At the HSE06 on r2SCAN geometries level, an O atom (neighbours In at 2.04 Å (which has 6 O), In at 2.12 Å (6 O), In at 2.13 Å (6 O); 3.47 Å from the defect) at an O vacancy holding one H (charge +1; as H on metal; the missing O was bonded to 4 In; nearest metals In at 2.0 Å, In at 2.5 Å, In at 2.6 Å, In at 3.4 Å and In at 4.2 Å) in amorphous In-Ga-Zn oxide (In:Ga:Zn = 10:1:1) (remark: such values missed their lab check; a learned potential made the glass) shows a quadrupole coupling C_Q of ¹⁷O of 6.19 MHz and a field-gradient asymmetry η of 0.35.
At the HSE06 on r2SCAN geometries level, an H atom (neighbours Zn at 1.68 Å (which has 3 O), In at 2.04 Å (5 O); nearest O at 2.72 and 2.87 Å) at an O vacancy holding one H (charge 0; as H on metal; the missing O was bonded to 2 In and 1 Zn; nearest metals Zn at 1.9 Å, In at 2.1 Å, In at 2.9 Å, In at 3.2 Å and In at 3.4 Å) in amorphous indium zinc oxide with an atomic In:Zn ratio of 1:1 (remark: a learned potential made the glass; it may ionize in a larger cell; this form is never the stable one in HSE06) shows a net s spin on the atom (in its PAW sphere) of 0.012 electrons.
According to DFT (r2SCAN), substitutional Cl on the O site in monoclinic ZrO2 (on the O site with 3 Zr neighbours at a mean 2.09 Å, net spin 0 μB at charge +3 and 1 μB at charge +2, in a metastable form at charge +2) (remark: it has rearranged away from the named sites; the same atoms are lower as another defect; one charge is never the lowest (negative U); one charge would lose its carrier to a band) has a mass-weighted displacement ΔQ between the charge states (+3/+2) of 5.87 amu^½ Å and a largest displacement of an atom between the charge states (+3/+2) of 0.75 Å.
According to PBEsol ΔSCF on r2SCAN+rVV10 geometries, a C atom (bonded to 3 H and N; one of 6 alike) of intact adsorbed HfCp(NMe2)3 on pristine Cu2O(111) (coverage 0.81 per nm²) (remark: its lab check passed, but had no case like this; another termination may be more stable; the surface is metastable, as it has a lower form; partly dissociated, with a bond stretched by over 18%) has a core-level C 1s binding energy (from the vacuum level of the adsorbate-free surface, calibrated to one measured line) of 290.18 eV.
According to RPBE on rescaled r2SCAN geometries, a substrate-free layer, 0.39 nm thick, parallel to the (0001) plane of IrAl3 (P6_3/mmc, No. 194) (3 atomic layers, both faces Al-terminated and cut 1.32 Å above the next Al/Ir layer) (remark: run without spin, though it may be magnetic) has a density of states at the Fermi level of 1.88 states/(eV atom).
According to DFT (r2SCAN), substitutional Si on the Al site paired with substitutional Zn on the Al site in α-Al2O3 (R-3c, No. 167) (in its lowest form at each charge) (remark: the pair may not be bound; its two charges lie on unlike sites or axes; not checked against measurements) has a transition level above valence band (0/-2) of 6.59 eV, a pressure coefficient of the transition level's height above the valence band (0/-2) of 41 meV/GPa and a pressure coefficient of the transition level's depth below the conduction band (0/-2) of 9 meV/GPa.
At the hybrid DFT (HSE06) level, substitutional S on the O site in monoclinic Ga2O3 (charge +1, spin 1/2, on the O site with 3 Ga at a mean 1.91 Å, about C1 symmetry, nucleus: Ga with 5 O at 1.92 to 2.12 Å and 1 S at 2.32 Å, 2.32 Å from the atom with the most spin) (remark: this charge is never the stable one; the isotropic part lacks core polarization) shows a principal ⁶⁹Ga hyperfine value (smallest in size) of -35.7 MHz, a principal ⁶⁹Ga hyperfine value (middle in size) of -36.5 MHz and a principal ⁶⁹Ga hyperfine value (largest in size) of -37.5 MHz.
At the DFT (r2SCAN) level, In substituting for W in amorphous Ni55W45 (mean over sites) (remark: a learned potential made the glass) shows a Bader charge of In of 0.25 e, a Bader volume of In of 15.7 Å³, a magnetic moment of In of 0 μB and a distance from In to its nearest atom of 2.55 Å.